Computed values

Calculations on neutral interstitial arsenic in AsCuGeTe [R3m] (28-atom simulation cell) with DFT (r2SCAN) yield a DOS near E_F (about ±0.4 eV) of 0.360 states/eV per atom.
Calculations on AgBr12CuPd2 [C2/m] with vdW-DF2 (remark: doubtful: it includes the strain energy of another functional's geometry) yield an enthalpy of formation of -0.41 eV per atom.